Calculated properties

SiO2(101) (α-cristobalite, 4.9 single silanols/nm²), band of the O-H stretch of OH bonded to Si (one mode per cell) at the reacting site before the step Ta-O-H* + HfCl4 → Ta-O-HfCl3* + HCl (earlier: TaCl5 binds at O-H and loses Cl as HCl, then H2O replaces the grafted group's Cl with OH, releasing HCl (four times)), lateral cell size 1.6 nm² | rev-vdW-DF2 (remark: such values missed their lab check in r2SCAN+rVV10) | harmonic wavenumber 3634 cm-1
clean Ge(001)-(2×1) surface, band of the rock of SiH2 bonded to C and Ge (mixed with the rock of CH3 bonded to Si; one mode per cell) at the reacting site after the step SiH3CH3(g) → SiH2CH3* + H* (at the two atoms of one dimer (bare Ge and bare Ge)), lateral cell size 2.6 nm² | rev-vdW-DF2 (remark: the product may have lower forms) | harmonic wavenumber 422 cm-1